Calculated properties

compound  symmetry  system  theory  remark  result  experiment
AgCuIn4  I422, No. 97  neutral V_{In}, 24 atoms per supercell  GGA-PBEsol  -  mean radial displacement of the defect's first coordination shell (positive outward) -0.051 Å; max. displacement of host atoms 0.312 Å  -
SrTiGeO5  P21/c, No. 14  neutral V_{Sr}, 32 atoms per supercell  GGA-PBEsol  doubtful  total spin moment ms of the cell 0.000 μ_B; max. atomic spin moment ms 0.499 μ_B  -
RuPdSi4  R-3m, No. 166  As_{Si} (10-fold site), 6.25% As doping  GGA-PBE  -  near-Fermi-level density of states (DOS, window half-width ≈ 0.4 eV) 0.324 states/eV per atom  -
WRuO4  Cmmm  -  GGA-PBEsol  -  volume per atom 11 Å³/atom  -
TiMo2SiC4  P3m1  neutral C vacancy (site 6 of 8), 48-atom cell  GGA-PBEsol  -  near-Fermi-level density of states (DOS, window half-width ≈ 0.4 eV) 0.481 states/eV per atom  -
Al3PAsSb  P3m1  neutral As vacancy, 24-atom cell  TPSS  doubtful: the moment doesn't fit the electron count, so bands are partly filled on this k-mesh  total spin moment ms of the cell 0.765 μ_B; max. atomic spin moment ms 0.044 μ_B  -
HfSiC2  -  (11-20) film, about 10 Å thick (on the ordered crystal's own axes), with V for the outermost Hf  vdW-DF-cx  -  EA 4.2 eV  -
TiNbRu4Al2  R-3m  (10-10) surface, 5.0 Å film  r²SCAN  -  near-Fermi-level density of states (DOS, window half-width ≈ 0.2 eV) 0.692 states/eV per atom  -
NiSi2  Fm-3m, No. 225  (111) surface, film thickness 6.3 Å  r²SCAN  -  near-Fermi-level density of states (DOS, window half-width ≈ 0.2 eV) 0.423 states/eV per atom  -
Sc2Ge2S5  P-3m1, No. 164  -  PET-OMat-S (machine-learned potential)  doubtful: it includes the strain energy of another functional's geometry  enthalpy of formation -1.1 eV/atom  -
CuGaSSe  Cc, No. 9  (010) surface, film thickness 3.8 Å  HSE  -  theoretical electronic band gap 3.1 eV  bulk CuGaSSe (I-42d): optical gap 1.92 eV (temperature not clearly stated, probably 77 K, absorption)
6R-PbI2  -  2D sheet, 1-layer-thick film  revPBE+D3(BJ)  -  EA 3.5 eV  -
GaAlN2  P3m1, No. 156  -  GGA-PBE  -  enthalpy of formation -0.9 eV/atom  -
Sn3Ge  P-4m2, No. 115  -  rVV10  -  volume per atom 34 Å³/atom  -
HgZnS2  P2  -  PET-OMAD-S+D3(BJ) (machine-learned potential)  -  enthalpy of formation -0.5 eV/atom  -
Ga2PAs  R3m, No. 160  Sn_{As} (site 2 of 2), site fraction 1/8  BLYP+D3  doubtful: the moment doesn't fit the electron count, so bands are partly filled on this k-mesh  total spin moment ms of the cell 0.554 μ_B; max. atomic spin moment ms 0.157 μ_B  -
wurtzite SiGe  -  -  PBE0  -  theoretical largest gap near EF 1.688 eV; theoretical E_LUMO − E_HOMO 1.688 eV  Si0.5Ge0.5 (alloy, amorphous): optical gap 1.45 eV (film, hydrogenated a-Si,Ge:H, about 50 at.% Ge, glow discharge, Tauc plot)
Al2NP  P3m1, No. 156  (11-20) surface, film thickness 6.9 Å  LDA  -  surface energy σ 0.6 J m⁻²  -
ZrTiN2  P4/mmm, No. 123  (110) surface, film thickness 8.9 Å  GGA-PBE  -  vacuum work function 2.3 eV  -
CsCl-type CsBr  Pm-3m, No. 221  neutral Br_{i}, 32-atom supercell, Br-rich conditions  GGA-PBEsol  -  ΔEf 1.0 eV  -
δ-WN  P-6m2  (11-20) surface, 5.7 Å film  GGA-PBE  -  near-Fermi-level density of states (DOS, window half-width ≈ 0.2 eV) 0.313 states/eV per atom  -
NiSbS  P213  (001) surface, 8.8 Å film  r²SCAN  -  near-Fermi-level density of states (DOS, window half-width ≈ 0.2 eV) 0.430 states/eV per atom  -
orthorhombic CaBr2  -  -  HSE  -  theoretical electronic band gap 6.0 eV  -
HfZrO4  I41/a, No. 88  (110) surface, film thickness 5.4 Å  GGA-PBEsol  -  valence band maximum below the vacuum level 5.3 eV  -